DFT results

a free-standing (110) film of 8 cation layers cut from polar orthorhombic (Pca21) ZrO2, polar axis c, with 3 × (O replaced by 2 F) on each face per 37 Å² cell by r2SCAN+rVV10 (remark: not checked against measurements; it may have no barrier to the lower form; only metastable) => effective coordination number in cation layer 1 (counted from the surface, mean of both faces) 5.7, effective coordination number in cation layer 2 (counted from the surface, mean of both faces) 6.9, effective coordination number in cation layer 3 (counted from the surface, mean of both faces) 6.9, effective coordination number in cation layer 4 (counted from the surface, mean of both faces) 6.6
freestanding (110)-oriented monoclinic Hf0.5Zr0.5O2 (P21/c) thin film with a thickness of 8 cation layers, alternating Hf and Zr planes, 3 NH3 adsorbed per 38 Å² cell on each surface by r2SCAN+rVV10 (remark: not checked against measurements; some molecules are loosely bound and turn easily; sensitive to the arrangement of H) => effective coordination number in cation layer 1 (counted from the face with the higher vacuum level) 6.4, effective coordination number in cation layer 2 (counted from the face with the higher vacuum level) 6.8, effective coordination number in cation layer 3 (counted from the face with the higher vacuum level) 6.7, effective coordination number in cation layer 4 (counted from the face with the higher vacuum level) 6.7, effective coordination number in cation layer 5 (counted from the face with the higher vacuum level) 6.7, effective coordination number in cation layer 6 (counted from the face with the higher vacuum level) 6.7
unsupported (010) thin film of β-phase (C2/m) Ga2O3 with a thickness of 12 cation layers, indexed with a = 12.2 Å, b = 3.0 Å, c = 5.8 Å, no adsorbates by r2SCAN+rVV10 (remark: not checked against measurements) => effective coordination number in cation layer 1 (counted from the surface, mean of both faces) 4.3, effective coordination number in cation layer 2 (counted from the surface, mean of both faces) 4.5, effective coordination number in cation layer 3 (counted from the surface, mean of both faces) 4.8, effective coordination number in cation layer 4 (counted from the surface, mean of both faces) 4.9, effective coordination number in cation layer 5 (counted from the surface, mean of both faces) 4.9, effective coordination number in cation layer 6 (counted from the surface, mean of both faces) 4.9
unsupported (100) nanosheet of 8 cation layers taken from cubic rock-salt AlN (Fm-3m), 2×2 supercell, 2 HF adsorbed on each surface per 32 Å² cell by r2SCAN+rVV10 (remark: not checked against measurements; it may have no barrier to the lower form; only metastable) => effective coordination number in cation layer 1 (counted from the surface, mean of both faces) 4.7, effective coordination number in cation layer 2 (counted from the surface, mean of both faces) 5.9, effective coordination number in cation layer 3 (counted from the surface, mean of both faces) 6.0, effective coordination number in cation layer 4 (counted from the surface, mean of both faces) 6.0
a free-standing (010) film of 6 cation layers cut from non-polar orthorhombic (Pbcn) HfO2, indexed on a 4.9 × 5.7 × 5.2 Å cell, with 2 H2O taken up on each face per 25 Å² cell by r2SCAN+rVV10 (remark: not checked against measurements; it may have no barrier to the lower form; sensitive to the arrangement of H; only metastable) => effective coordination number in cation layer 1 (counted from the face with the higher vacuum level) 5.8, effective coordination number in cation layer 2 (counted from the face with the higher vacuum level) 5.9, effective coordination number in cation layer 3 (counted from the face with the higher vacuum level) 5.9, effective coordination number in cation layer 4 (counted from the face with the higher vacuum level) 5.9, effective coordination number in cation layer 5 (counted from the face with the higher vacuum level) 5.9, effective coordination number in cation layer 6 (counted from the face with the higher vacuum level) 5.8